{"formula": "(101) face of alpha-cristobalite SiO2 carrying 4.9 hydroxyls per square nanometre as single silanols", "case": "C atom (in C4H10GaO3; bonded to 2 H, C and Ga) of the adsorbed product of the step O-GaEt2* + O3 → O-GaEt(OOOEt)* (earlier: GaEt3 binds at O-H and loses Et as C2H6), adsorption density 0.61 nm⁻²", "xc": "PBEsol ΔSCF on r2SCAN+rVV10 geometries", "remark": "not checked against measurements; the product may have lower forms", "carbon 1s core-level binding energy shift relative to C with 2 H, C and Ga neighbours in gaseous triethylgallium [eV]": 0.31}
{"formula": "amorphous Al2O3 with 7.2 OH per nm²", "case": "C atom (bonded to 2 H, N and C) of intact adsorbed (3-aminopropyl)triethoxysilane, coverage 0.45 per nm²", "xc": "PBEsol ΔSCF on r2SCAN+rVV10 geometries", "remark": "not checked against measurements; one small patch, and a learned potential made the glass; the surface is metastable, as it has a lower form", "core-level C 1s binding-energy shift (relative to C bonded to 2 H, N and C in gaseous APTES) [eV]": 0.23}
{"formula": "bare β-Si3N4 (0001) surface", "case": "C atom (in CO; bonded to O, and to N and Si of the surface) of reacted Mo(CO)6 (split into C5MoO5 (on N and Si) and CO (on N and Si)), adsorption density 0.67 nm⁻²", "xc": "PBEsol ΔSCF on r2SCAN+rVV10 geometries", "remark": "not checked against measurements; the surface is metastable, as it has a lower form; other products may be lower; less sure, as electrons probably drifted into a level that the hole pulls down", "core-level C 1s binding-energy shift relative to C bonded to O and Mo in gaseous hexacarbonylmolybdenum [eV]": -0.73}
{"formula": "bare wurtzite ZnO(10-10) surface", "case": "C atom (in C5H7O2; bonded to O and 2 C; one of 2 alike) of reacted acetylacetone (enol) (split into C5H7O2 (on Zn) and H (on O)), adsorption density 0.75 nm⁻²", "xc": "r2SCAN ΔSCF on r2SCAN+rVV10 geometries", "remark": "not checked against measurements; other products may be lower; less sure, as electrons probably drifted into a level that the hole pulls down", "core-electron binding-energy shift of C 1s relative to C bonded to O and 2 C in Hacac vapour, C–O 1.25 Å, C–C 1.43 to 1.50 Å [eV]": -0.87, "final-state (screening) part of the C 1s shift (relative to C bonded to O and 2 C in gaseous Hacac, C-O 1.25 Å, C-C 1.43 to 1.50 Å) [eV]": -1.57}
{"formula": "clean m-HfO2(001)", "case": "C atom (in C6H15O3Si; bonded to 2 H, O and C; C-O 1.45 Å, C-C 1.51 Å; one of 2 alike) of reacted Si(OEt)4 (split into C6H15O3Si (on Hf and O) and C2H5O (on Hf)), adsorption density 0.95 nm⁻²", "xc": "HSE06 ΔSCF on r2SCAN+rVV10 geometries", "remark": "not checked against measurements; the surface is metastable, as it has a lower form; other products may be lower", "C 1s core-electron binding-energy shift referenced to the C with 2 H, O and C neighbours in gas-phase tetraethoxysilane [eV]": 0.70}
{"formula": "Ru(0001) slab with an ordered (2×2) overlayer of O adatoms in threefold hcp positions (¼ monolayer)", "case": "C atom (in CH3; bonded to 3 H, and to Ru of the surface) of reacted ZnMe2 (split into CH3Zn (on Ru) and CH3 (on Ru)), adsorption density 0.99 nm⁻²", "xc": "r2SCAN ΔSCF on r2SCAN+rVV10 geometries", "remark": "not checked against measurements; other products may be lower", "ΔBE(C 1s) + Φ(adsorbate-free surface), relative to C coordinated to 3 H and one Zn in gaseous ZnMe2 [eV]": -2.03, "initial-state part of the C 1s shift (relative to C bonded to 3 H and Zn in gaseous ZnMe2, after adding the adsorbate-free surface's work function) [eV]": 0.96, "final-state (screening) part of the C 1s shift (relative to C bonded to 3 H and Zn in gaseous ZnMe2, after adding the adsorbate-free surface's work function) [eV]": -2.99}
{"formula": "Si(100)-(2×1), with one F on each dimer atom", "case": "C atom (in C5H2F6O2; bonded to 3 F and C; C-F 1.34 Å, C-C 1.52 Å) of reacted hexafluoroacetylacetone (enol) (inserted into a surface Si-Si bond), coverage 0.85 per nm²", "xc": "PBEsol ΔSCF on r2SCAN+rVV10 geometries", "remark": "not checked against measurements; other products may be lower", "C 1s XPS chemical shift vs. gas-phase Hhfac (reference C bound to 3 F and C, heavy-neighbor distances 1.32, 1.34, 1.35 and 1.54 Å) [eV]": -1.00}
{"formula": "hydroxylated monoclinic ZrO2(-111), with 4.5 bridging OH per nm²", "case": "C atom (bonded to 2 H, O and C) of intact adsorbed BuOH, coverage 0.75 per nm²", "xc": "r2SCAN ΔSCF on r2SCAN+rVV10 geometries", "remark": "not checked against measurements; a bond of the surface opens", "core-level C 1s binding-energy shift (relative to C bonded to 2 H, O and C in gaseous BuOH) [eV]": -0.98, "initial-state part of the C 1s shift (relative to C bonded to 2 H, O and C in gaseous BuOH) [eV]": 0.50, "final-state (screening) part of the C 1s shift (relative to C bonded to 2 H, O and C in gaseous BuOH) [eV]": -1.48}